the aqueous cleavage of the Si-N bond of Si(NHSiH3)2F-NHSiH3 (a cluster model of silicon nitride) by OH⁻, 3 further explicit waters, etchant at 1 mol/L, associative path by PBE0-D3(BJ)/SMD//B3LYP-D4 (remark: this method missed its lab check; the change with temperature is unreliable; ωB97M-V's Si-N barriers are far below those from measured etch rates) → log10 of the Eyring rate constant per bond (s⁻¹) at 80 °C and 1 M etchant 2.7
the aqueous cleavage of the Si-N bond of Si(NH2)3-NHSiH3 (a cluster model of silicon nitride) by OH⁻, 3 further explicit waters, etchant at 1 mol/L, associative path by PBE0-D3(BJ)/SMD//B3LYP-D4 (remark: this method missed its lab check; the change with temperature is unreliable; ωB97M-V's Si-N barriers are far below those from measured etch rates) → log10 of the Eyring rate constant per bond (s⁻¹) at 80 °C and 1 M etchant 1.3